Computed values

crystal & symmetry & functional & result \\
\hline
VCrB$_4$ & P6/mmm & DFT (r2SCAN) & electric field gradient V$_{zz}$ at V 0.48 ×10²¹ V/m²; asymmetry parameter of the electric field gradient at V 0.00; V quadrupolar coupling magnitude 0.600 MHz; maximum vanadium nuclear quadrupole resonance (NQR) frequency 0.129 MHz; electric field gradient V$_{zz}$ at Cr 2.34 ×10²¹ V/m²; asymmetry parameter of the electric field gradient at Cr 0.00 \\
Tl$_4$Ru$_2$OCl$_{10}$ & I4/mmm & r²SCAN+rVV10 & electric field gradient V$_{zz}$ at Ru 9.32 ×10²¹ V/m²; asymmetry parameter of the electric field gradient at Ru 0.00; Ru quadrupolar coupling magnitude 104 MHz; maximum ruthenium nuclear quadrupole resonance (NQR) frequency 31.1 MHz; electric field gradient V$_{zz}$ at O 2.62 ×10²¹ V/m²; asymmetry parameter of the electric field gradient at O 0.02 \\
Pd$_2$Ag$_2$Al & I4/mmm & DFT (r2SCAN) & electric field gradient V$_{zz}$ at Pd 2.02 ×10²¹ V/m²; asymmetry parameter of the electric field gradient at Pd 0.00; Pd quadrupolar coupling magnitude 32.2 MHz; maximum palladium nuclear quadrupole resonance (NQR) frequency 9.67 MHz; electric field gradient V$_{zz}$ at Ag -0.71 ×10²¹ V/m²; asymmetry parameter of the electric field gradient at Ag 0.00 \\
CsCuPuSe$_3$ & Cmcm & r²SCAN+rVV10 & electric field gradient V$_{zz}$ at Cs 5.92 ×10²¹ V/m²; asymmetry parameter of the electric field gradient at Cs 0.70; Cs quadrupolar coupling magnitude 0.491 MHz; maximum cesium nuclear quadrupole resonance (NQR) frequency 0.100 MHz; electric field gradient V$_{zz}$ at Cu 0.184 ×10²¹ V/m²; asymmetry parameter of the electric field gradient at Cu 0.48 \\